formula & symmetry & case & functional & remark & result \\
\hline
α-cristobalite SiO2(101) with 4.9 single silanols per nm² & - & reaction O-H* + SnMe(NMe2)3 → O-Sn(NMe2)3* + CH4 (first ligand exchange), 1.63 nm² cell & r²SCAN+rVV10 & - & H-C distance at the transition state (a bond that the reaction forms) 1.40 Å; Sn-O distance at the transition state (a bond that the reaction forms) 2.22 Å; O-H distance at the transition state (a bond that the reaction breaks) 1.21 Å; Sn-C distance at the transition state (a bond that the reaction breaks) 2.44 Å; lower bound on the transition state's imaginary frequency 1233 cm-1 \\
fluorine-passivated Si(111) surface with one F per outermost Si atom & - & N atom (bonded to 2 C, and to Si of the surface) of intact adsorbed pyridine, surface concentration Γ = 0.87 nm⁻² & PBEsol ΔSCF on r²SCAN+rVV10 geometries & not checked against measurements; an idealized termination & core-level N 1s binding-energy shift (relative to N bonded to 2 C in gaseous pyridine) 2.30 eV \\
2H-WSe$_2$ & - & P$_{Se}$-V$_{Se}$ associate, 2H polytype, at the measured lattice, charge -1, C1 symmetry, local vibrational mode: the 2nd highest of 3 & r2SCAN & - & share of the mode's kinetic energy (on the defect's P) 0.89; share of the mode's kinetic energy (on a W 2.42 Å from the defect's P) 0.05; share of the mode's kinetic energy (on a W 2.41 Å from the defect's P) 0.02; share of the mode's kinetic energy (on a W 2.46 Å from the defect's P) 0.02; angle of the motion from the c axis (for the defect's P) 70 degrees \\
pristine Ir(111) & - & gain peak (mostly the antisymmetric deformation of CH3 bonded to C) in the infrared difference spectrum (after less before, reacting groups only, field normal to the surface, 20 cm-1 line width) of the step ZnEt* → Zn* + Et* (earlier: ZnEt2 dissociates at its bond to Et), 1.0 nm² per periodic cell & r²SCAN+rVV10 & not checked against measurements; noisy force constants; the product may have lower forms & infrared intensity gained (per cell, as that of one line of the same height) 1.6 km/mol \\
ordered AlSb$_{0.5}$As$_{0.5}$ & #115 & Bi$_{As}$ defect, ordered alloy, elemental reference states for all atomic chemical potentials & r²SCAN+rVV10 with HSE06 band edges & not checked against measurements & formation energy with Fermi level in mid gap 1.24 eV; most stable charge with Fermi level in mid gap 0.00 e \\
surface reaction SiH$_3$CH$_3$(ad) → SiH$_2$CH$_3$(ad) + H(ad) on the Si termination of C54-TiSi$_2$(111) in the presence of 5.9 preadsorbed I atoms per nm² & - & slab cell with a surface area of 1.36 nm² & harmonic transition-state theory on rev-vdW-DF2 & this method missed its lab check on clean surfaces' barriers; the layer has a lower arrangement that the search missed; the layer rearranges into a higher form than its reference, and a lower one may exist & log10 of the forward rate constant in s⁻¹ (200 °C) 3.6; log10 of the forward rate constant in s⁻¹ (300 °C) 4.8; log10 of the forward rate constant in s⁻¹ (400 °C) 5.7; log10 of the reaction probability per collision from the gas (300 °C, if the layer doesn't block it) -7.4 \\
monoclinic HfO$_2$ & #14 & Mg$_{Hf}$-Ti$_{Hf}$ associate, lowest-energy configuration for each charge state & DD-r²SCAN & not checked against measurements & lowest principal value of the elastic dipole (positive if it expands the crystal) (charge 0) -13.8 eV; middle principal value of the elastic dipole (positive if it expands the crystal) (charge 0) -7.4 eV; highest principal value of the elastic dipole (positive if it expands the crystal) (charge 0) -2.8 eV \\
gaseous Se(NHMe)(NEtMe)⁻ & - & doublet, in loosely held pieces, anion of: (ethylmethylamido)(methylamido)selenium & ωB97X-D3(BJ) & the ion is at best metastable & shortest Se-N distance 1.919 Å \\
gallium zinc oxide (amorphous, 2 Ga per 1 Zn) & - & O atom (neighbours Ga at 1.84 Å (which has 4 O), Ga at 1.90 Å (4 O), Ga at 1.90 Å (5 O)), melt-quench model no. 7, without defects, 1 eV smearing, energy calibration from the experimental ZnO peak position & r²SCAN with half a core hole & such values missed their lab check; a learned potential made the glass & onset of the O K-edge absorption (where the cross-section reaches 0.25 Mb) 532.93 eV; centroid of the O K-edge absorption (over 528 to 548 eV) 539.64 eV; peak energy of the O K-edge absorption (1st of 3 peaks) 536.5 eV; peak energy of the O K-edge absorption (2nd of 3 peaks) 541.5 eV; peak energy of the O K-edge absorption (3rd of 3 peaks) 544.1 eV \\
3C-SiC & #216 & Au$_{Si}$ defect, spin magnetic moments of 2 and 1 μB in charge states -1 and -2, respectively & HSE06 & the spin is unsure; such values missed their lab check & emission width at 0 K (hole capture at charge -2) 0.29 eV \\
CdTe & - & Er$_{Cd}$ defect & DD-RSH-CAM + a hydrogenic model with r²SCAN's band mass & spin-orbit coupling matters here, and is left out; this method missed its lab check; 4f levels left out & transition level above valence band (+1/0) 1.95 eV; transition level below conduction band (+1/0) 0.01 eV \\
amorphous In-Ga-Zn oxide (In:Ga:Zn = 2:3:1) & - & 12 O atoms (those within 4 Å of the defect) at interstitial H (charge -1; as H on metal; nearest metals Ga at 1.6 Å, Ga at 2.3 Å, Ga at 2.5 Å, Ga at 2.7 Å and Ga at 3.0 Å) & r2SCAN & not checked against measurements; a learned potential made the glass; usually not the lowest form at this charge; without the cell's charged background, about 0.2 eV higher per unit of positive charge & mean initial-state O 1s binding-energy shift (relative to the same atoms without the defect) -0.16 eV \\
wurtzite AlN & P63mc & O on N's site next to Zr on Al's site, charge -2, C1 symmetry, atom: the defect's O, with 3 Al and 1 Zr as neighbours & r2SCAN & - & single-atom (Einstein) wavenumber (stiffest axis, with all other atoms held) 684 cm-1; single-atom (Einstein) wavenumber (middle axis, with all other atoms held) 608 cm-1; single-atom (Einstein) wavenumber (softest axis, with all other atoms held) 399 cm-1 \\
gas-phase formation of Pt(HCOO)(CH$_3$)(CO)$_2$ and CH$_4$ from Pt(CH$_3$)$_2$(CO)$_2$ and HCOOH by protonolysis & - & - & CCSD(T)//ωB97X-D3(BJ) & the same calculation in ωB97M-V missed its lab check on activation energies; its basis overbinds saddles with such heavy atoms, so the barrier is probably too low & activation enthalpy at 298 K (from separated reactants, singlet path) 113.5 kJ/mol \\
CdS & #186 & wurtzite phase, under uniaxial tensile stress in the [2$\bar{1}$$\bar{1}$0] direction & RPBE & - & true tensile stress (at 15% tensile strain) 5.43 GPa; true tensile stress (at 17.5% tensile strain) 5.88 GPa; true tensile stress (at 20% tensile strain) 6.21 GPa; true tensile stress (at 22.5% tensile strain) 6.41 GPa; true tensile stress (at 25% tensile strain) 6.51 GPa; true tensile stress (at 27.5% tensile strain) 6.47 GPa \\
Sn on In's site with added F near the interface of amorphous HfO2 on amorphous In2O3 & - & 3.0 Å into the amorphous In2O3 from interface 1 & HSE06 & one site in one model & net spin moment (charge state 0) 0.00 μB \\